Calculated properties

Crystal & Symmetry & Method & Remark & ΔE_mix vs. C2221 Ni2AlGe3 and C2221 Ni2AlSi3 [meV/atom] \\
\hline
Ni4Al2Si5Ge & P1 & HSEsol+SOC & doubtful: it includes the strain energy of another functional's geometry & 4.012 \\
Ni2AlSi2Ge & P21 & LDA & doubtful: it includes the strain energy of another functional's geometry & 3.364 \\